the Si–C cleavage reaction of Si(OH)3-CH2SiH3 (a cluster modeling SiC or SiCO) with HF in water (extra explicit waters: 2, etchant: 1 M, mechanism: associative, path: alternative to the lowest found) was studied in ωB97M-V/C-PCM//B3LYP-D4 (remark: this method missed its lab check), where its Gibbs energy barrier at 25 °C (largest rise from the reactants or any minimum reached first) equals 171.7 kJ/mol. a polycrystalline face-centred cubic Al wire with a 1-nm nonconductive liner (aspect ratio of 2, T = 295 K, totally diffuse walls, grain length matching line width) was studied in r2SCAN + a Boltzmann-Landauer line model (remark: not checked against measurements; some of the line model's inputs missed their lab checks), where its resistance per length (8 nm wide trench) equals 1620 Ω/μm, its resistance per length (10 nm wide trench) equals 760 Ω/μm, its resistance per length (15 nm wide trench) equals 212 Ω/μm, its resistance per length (20 nm wide trench) equals 91.0 Ω/μm, its resistance per length (50 nm wide trench) equals 7.81 Ω/μm and its resistance per length (12 nm wide trench) equals 423 Ω/μm. Within HSE06 on r2SCAN+rVV10 geometries, w-AlN with 18.8% Si and 6.25% compensating vacancies on the cation sublattice (zero stress, one Al36Si9N48 SQS supercell, best unconstrained minimum-energy path found for switching 48 f.u.) is found to have a calculated band gap (at the transition state) of 4.42 eV. gaseous Rh(SiH3)(CO)4⁺ (doublet, cation of: tetracarbonyl(silyl)rhodium) was studied in ωB97X-D3(BJ), where its largest C-Rh-Si angle equals 172 degrees. Within PW6B95-D3(BJ)//ωB97X-D3(BJ), the gas-phase oxidative addition IrCp(CO) + H2O → IrHCp(OH)(CO) (remark: the same calculation in ωB97M-V missed its lab check on activation energies; strong spin-orbit coupling is left out) is found to have an activation enthalpy at 298 K (from separated reactants, singlet path) of -27.5 kJ/mol. The reaction Si-O + HF → Si-F + H-O of one molecule with one Si-O bond in amorphous SiO2 with one OH group to six Si (modelled as Si36O75H6) (at one 1.62 Å bond picked for a low product, with the attacked Si bonded to 4 O, and the leaving O to 2 Si at an angle of 138° to the bond) was studied in r2SCAN+rVV10 (remark: not checked against measurements; the glass is a bond-switching model), where its energy of the molecule beside the bond before it reacts (relative to the free gas and the empty glass) equals -0.56 eV. Within r2SCAN, an O atom (bonded to 3 In at 2.05 to 2.19 Å) in a-In–Ga–Zn–O with cation ratio In:Ga:Zn = 3:1:2 (quenched sample no. 1, free of defects) (remark: such values missed their lab check; a learned potential made the glass) is found to have a quadrupole coupling C_Q of ¹⁷O of 6.13 MHz and a field-gradient asymmetry η of 0.50. the reactant complex of the gas-phase abstraction Ir(acac)(CO)2 + CH3 → Ir(CH3C(O)CHC(CH2)O)(CO)2 + CH4 (doublet; acac: acetylacetonate) was studied in ωB97X-D3(BJ), where its entropy at 298 K and 1 bar relative to the separated reactants equals -78.6 J/(mol K), its total Hirshfeld charge on the first reactant's atoms equals 0.01 e and its net spin population on the first reactant's atoms equals 0.03. Within LAK with a full core hole on r2SCAN geometries, an O atom (neighbours In at 2.05 Å (which has 5 O), In at 2.06 Å (4 O), In at 2.17 Å (5 O); 3.0 Å from the defect) at an O vacancy (charge +2; the missing O was bonded to 2 In, 1 Ga and 1 Zn; nearest metals In at 2.4 Å, In at 2.5 Å, Zn at 2.5 Å, Ga at 2.9 Å and Ga at 3.4 Å) in InGaZnO4 quenched into the amorphous state at 3 K ps⁻¹ (broadening of 1 eV, energy axis shifted so the ZnO peak matches experiment) (remark: such values missed their lab check; a learned potential made the glass) is found to have an onset of the O K-edge absorption (where the cross-section reaches 0.25 Mb) of 530.70 eV, a centroid of the O K-edge absorption (over 528 to 548 eV) of 537.76 eV, a peak energy of the O K-edge absorption (1st of 2 peaks) of 532.9 eV and a peak energy of the O K-edge absorption (2nd of 2 peaks) of 535.9 eV. The reaction [C5HF6O2]* + HfCp(NMe2)3 → NMe2* + [C5HF6O2]Hf(C5H5)(NMe2)2* (HfCp(NMe2)3 = (cyclopentadienyl)tris(dimethylamido)hafnium) at a full inhibitor layer of hexafluoroacetylacetone (enol) (bound by Hhfac → C5HO2F6* + ½ H2; 2.7 per nm²), less one molecule per cell, on bare Cu(111) surface (10 Pa gas pressure, 1.48 nm² cell) was studied in transition-state theory on optB88-vdW//r2SCAN+rVV10 (remark: not checked against measurements; the product can fall back, so it assumes a further step that takes 1 s; with estimated vibrations), where its log10 of the net rate per site in s⁻¹, ignoring competing reactions (150 °C) equals -11.6, its log10 of the net rate per site in s⁻¹, ignoring competing reactions (250 °C) equals -11.7 and its log10 of the net rate per site in s⁻¹, ignoring competing reactions (350 °C) equals -12.3. Within r2SCAN+rVV10, a surface Si atom (bonded to 3 Si, and to Si of the adsorbate; level with the adsorbate-free surface's top heavy atom) beside the adsorbed product of the step Si-H* + SiH2(NEt2)2 → Si-SiH2(NEt2)* + HNEt2 on Si(100)-(2×1), with one H on each dimer atom (coverage 0.85 per nm²) (remark: the product may have lower forms) is found to have a shortest bond length Si-Si of 2.36 Å, a longest bond length Si-Si of 2.41 Å and a bond length Si-Si (to the adsorbate) of 2.36 Å. Within ωB97M-V//r2SCAN+rVV10, HfCl4 adsorbed on a full inhibitor layer of butanal (bound by butanal + H* → C4H9O*; 3.0 per nm²) on hydroxylated m-ZrO2(-111) with 4.5 bridging OH/nm² (slab cell with a surface area of 1.33 nm²) (remark: not checked against measurements) is found to have a molecular adsorption energy (negative if bound) of -1.79 eV. Within HSE06, Ti on W's site in WO3 [P21/c] (remark: less sure for a partly filled d or f shell; the host's gap is unsure; this method missed its lab check) is found to have a transition level above valence band (+2/+1) of 0.94 eV and a transition level below conduction band (+2/+1) of 2.17 eV. gaseous SnF4(SMe2)⁺ (doublet, in loosely held pieces, cation of: (dimethyl sulfide)tetrafluorotin) was studied in ωB97X-D3(BJ), where its shortest Sn-F distance equals 1.869 Å and its Sn-S distance equals 4.631 Å. An O atom (bonded to 1 In and 3 Zn; 3.11 Å from the defect) at interstitial H (charge -1; as a hydroxyl; nearest metals In at 2.4 Å, Zn at 2.5 Å, Zn at 2.6 Å, Zn at 2.8 Å and Zn at 2.9 Å) in indium zinc oxide (amorphous, 1 In per 3 Zn) was studied in LAK on r2SCAN geometries (remark: such values missed their lab check; a learned potential made the glass; it may ionize in a larger cell; metals trap two of the electrons, and in HSE06 such forms are almost never as stable as charge +1; includes a lasting rearrangement of the glass), where its quadrupole coupling C_Q of ¹⁷O equals -1.62 MHz. Within r2SCAN-D4//ωB97X-D3(BJ), the gas-phase dissociative electron attachment e⁻ + SiEt2Cl2 → SiEt2Cl⁻ + Cl (remark: not checked against measurements) is found to have a thermochemical threshold energy at 0 K of 3.43 eV. the gas-phase reaction [Ga(NMe2)]2 → 2 Ga(NMe2) was studied in a collision-limit estimate on ωB97M(2)//PBE0-D3(BJ) (remark: not checked against measurements), where its log10 of an upper bound on the high-pressure rate constant in s⁻¹ (200 °C) equals 9.0, its log10 of an upper bound on the high-pressure rate constant in s⁻¹ (300 °C) equals 10.6 and its log10 of an upper bound on the high-pressure rate constant in s⁻¹ (400 °C) equals 11.7. Within r2SCAN+rVV10, a t-Hf0.5Zr0.5O2 (112) slab in vacuum (P42/nmc, 8 cation layers) (indexed on a 3.6 × 3.6 × 5.2 Å cell, Hf and Zr in alternate planes, in-plane lattice relaxed, with areas as cut, bare) (remark: not checked against measurements; the film left that phase as it relaxed, and what it became depends on the search) is found to have a mean bond length of O bound to 2 cations (at the surface) of 2.00 Å, a mean Bader charge of O bound to 2 cations (at the surface) of -1.26 e, a mean bond length of O bound to 3 cations (at the surface) of 2.11 Å and a mean Bader charge of O bound to 3 cations (at the surface) of -1.31 e. Within r2SCAN+rVV10, polar orthorhombic (Pca21) HfO2 with Te on 6.25% of the cation sites (stress-free, one quasi-random Hf30Te2O64 cell, uniform polarization reversal through the tetragonal structure) (remark: the tetragonal structure is distorted) is found to have a volume per cation site (at the transition state) of 33.85 Å³ and a calculated band gap (at the transition state) of 3.87 eV. gaseous WCpH2 (name: (cyclopentadienyl)dihydridotungsten) was studied in ωB97X-D3(BJ) (remark: a ground state's spin is unsure), where its shortest W-C distance (center to ligand) equals 2.318 Å, its longest W-C distance (center to ligand) equals 2.364 Å, its W-H distance (center to ligand) equals 1.766 Å, its smallest Cp-W-H angle equals 131 degrees, its largest Cp-W-H angle equals 132 degrees and its H-W-H angle equals 97 degrees. Within HSE06 on r2SCAN geometries, an O atom (bonded to 4 In; 2.54 Å from the defect) at an O vacancy (charge +2; the missing O was bonded to 3 In and 1 Zn; nearest metals In at 2.3 Å, In at 2.3 Å, Zn at 2.6 Å, In at 2.6 Å and In at 3.7 Å) in a-In–Ga–Zn–O with cation ratio In:Ga:Zn = 5:1:3 (remark: such values missed their lab check; a learned potential made the glass) is found to have a quadrupole coupling C_Q of ¹⁷O of 2.92 MHz. Se-site H in free-standing InSe single layer was studied in HSE06 (remark: not checked against measurements), where its formation energy when neutral (from H2 gas and solid Se) equals 3.03 eV. t-phase HfO2 (P42/nmc) with 6.25% Mg (cation-site basis) and 3.12% compensating O vacancies (O-site basis) (lattice-matched to the polar phase's (001) plane under +2% biaxial strain, own minimum-energy orientation, cation disorder from a single Hf30Mg2O62 SQS) was studied in HSE06 on r2SCAN+rVV10 geometries (remark: not checked against measurements; the tetragonal cell is distorted, and is tetragonal only on average), where its calculated band gap (counting any defect levels) equals 5.92 eV. Within r2SCAN + one-dimensional multiphonon theory with HSE06 coupling, a C dopant on an O site in monoclinic hafnium oxide (3-fold Hf-coordinated O site, mean distance 2.08 Å, total magnetic moment 1 μB for q = +3 and 0 μB for q = +2) (remark: it has rearranged away from the named sites; one charge is never the lowest (negative U); the spin is unsure; other routes probably dominate; such values missed their lab check badly, and real capture can be far faster) is found to have a direct multiphonon capture cross-section at 300 K (electron capture at charge +3) of 6e-18 cm². the gas-phase dissociative electron attachment e⁻ + AlH(OSiMe3) → Al(OSiMe3) + H⁻ was studied in PBE0-D3(BJ)//ωB97X-D3(BJ) (remark: not checked against measurements), where its thermochemical threshold energy at 0 K equals 0.89 eV. Within r2SCAN ΔSCF on r2SCAN+rVV10 geometries, a surface Mg atom (bonded to 3 O, and to F of the adsorbate; 0.6 Å above the adsorbate-free surface's top heavy atom) beside reacted F2 (split into 2 × F (on Mg)) on bare MgO (100) substrate (0.71 nm⁻² coverage) (remark: its lab check passed, but had no case like this; its calibration, in a metal, may not carry over; other products may be lower) is found to have a core-level Mg 2p3/2 binding energy (from the vacuum level of the adsorbate-free surface, calibrated to one measured line) of 54.37 eV. Within r2SCAN + a Boltzmann size-effect model, L10 NiZn ((101)-oriented single crystal, current direction [010], completely diffuse boundary scattering at the surfaces) (remark: not checked against measurements; its bulk resistivity comes from a calculation that missed its lab check) is found to have a thin-film resistivity at 295 K (5 nm thick) of 15.8 μΩ cm, a thin-film resistivity at 295 K (10 nm thick) of 11.2 μΩ cm and a thin-film resistivity at 295 K (20 nm thick) of 8.43 μΩ cm. Within r2SCAN + SOC, tetragonal P2Pd2Sr [I4/mmm] (r²SCAN geometry) is found to have a ballistic conductance per area (across the (001) plane) of 0.629 ×10¹⁵ S/m², a ballistic conductance per area (across the (100) plane) of 0.476 ×10¹⁵ S/m², a ballistic conductance per area (across the (110) plane) of 0.480 ×10¹⁵ S/m², a ballistic conductance per area (across the (101) plane) of 0.513 ×10¹⁵ S/m² and a ballistic conductance per area (across the (111) plane) of 0.495 ×10¹⁵ S/m². Within r2SCAN+rVV10, a substrate-free brookite-type TiO2 film ((100) orientation, 6 cation layers) (1 O replaced with 1 NH per face per 28 Å² surface unit cell, indices based on a 9.2 × 5.4 × 5.1 Å unit cell) (remark: not checked against measurements) is found to have a surface stress along the cell's 5.12 Å edge (positive if tensile) of -4.73 N/m, a surface stress perpendicular to the cell's 5.12 Å edge (positive if tensile) of -1.23 N/m and a magnitude of the shear surface stress along the cell's 5.12 Å edge of 0.06 N/m. Within HSE06, the F_O defect in a-In-Ga-Zn-O with a cation ratio of In:Ga:Zn = 1:3:2 (O site, defect-free cell: d(O–Ga) = 1.79 Å, d(O–Zn) = 1.94, 2.10 Å, d(O–In) = 2.41 Å) (remark: a learned potential made the glass; not checked against measurements; one site in one model; the ion has left its site, so it's more like an interstitial near a neutral vacancy) is found to have a transition level below conduction band (+1/-1) of -0.32 eV. Within rev-vdW-DF2 on r2SCAN+rVV10 geometries, one Ca atom on free-standing graphene with a Stone-Wales defect (remark: not checked against measurements) is found to have a barrier to pass through the sheet from where it lands of 7.75 eV. gaseous NEtMe (name: ethylmethylaminyl radical) was studied in binary-encounter-Bethe (BEB) theory on Hartree-Fock orbitals with an ωB97M-V threshold, where its peak total electron-impact ionization cross section equals 9.95 Å².